Within PBEsol, on the structure from r2SCAN, of the electrons alone, at long wavelengths, Pb2BiF7 [Cm] is found to have a refractive index in PBEsol of 1.871 and a birefringence in PBEsol of 0.045.